Computed values

- 4H-carborundum, Pt in an interstitial position, 4H polytype, charge -1, spin 1/2, about C1 symmetry, nucleus: Pt with 3 C at 2.01 to 2.30 Å and 5 Si at 2.13 to 2.60 Å, part of the defect, 2.13 Å from the atom with the most spin: r2SCAN on HSE06 geometries ∫(ρ↑ − ρ↓) dV over the atom's Voronoi cell 0.002 electrons
- monoclinic HfO2 (P21/c), Lu on Hf's site next to interstitial Cu, charge +1, spin 1/2, about C1 symmetry, nucleus: Hf with 7 O at 2.05 to 2.24 Å and 1 Cu at 2.55 Å, 2.55 Å from the atom with the most spin: r2SCAN on HSE06 geometries ∫(ρ↑ − ρ↓) dV over the atom's Voronoi cell -0.006 electrons